Computed values

Crystal  Space group  System  Theory  Result
Hg2O  Pn-3m  -  r²SCAN  volume per atom 23.4 Å³/atom
Eu₄Rh₃Ga₁₆  #123  -  PBE+U  E_f -0.50 eV per atom
YLaSiGeO7  P1  +2.4% biaxial strain in the (010) plane  GGA-PBEsol  volume per atom 14.5 Å³/atom
VPtTe₄  #10  -1.5% axial strain in the [001] direction  DFT-LDA  density of states N(E) averaged over approximately E_F ± 0.2 eV 0.672 states/eV per atom; spin polarisation near the Fermi level 54.53 %; maximum site-projected spin moment 1.626 μB
KPb2  Fd-3m  -  r²SCAN  calculated density 7.039 g/cm³; ⟨d_NN⟩ 3.550 Å; lattice parameter a 9.495 Å; Pb-site bond length averaged over the 6 nearest neighbours 3.357 Å
In3Ga5N8  Pm  +1.5% biaxial strain in the (001) plane  MACE-MPA-0 (machine-learned potential)  total energy per atom referenced to zero strain 4.739 meV/atom; average in-plane stress (tensile positive) 3.788 GPa
MoReSe₃Te  #156  at a pressure of 6 GPa  LDA (VWN)  magnetization M 0.00 μB/atom
smithsonite (ZnCO3)  R-3c  +1.5% biaxial strain in the (0001) plane  HSE06@PBE  calculated E_g (direct) 6.749 eV
hexagonal Ta₅Si₃  #193  -1% isotropic strain within the (0001) plane  GGA-PBE  density of states N(E) averaged over approximately E_F ± 0.4 eV 0.609 states/eV per atom; total energy per atom referenced to zero strain 4.809 meV/atom; average in-plane stress (tensile positive) -4.817 GPa
Zn2As2O7  C2/m  -  r²SCAN  orientationally averaged effective hole mass (harmonic average) 1.584 mₑ
Hf₂ZrTiO₈  #111  -3% axial strain in the [110] direction  HSE  calculated band gap 5.02 eV
PbSnO₂  #99  +2% axial strain in the [001] direction  LDA (VWN)  average electron effective mass 0.28 mₑ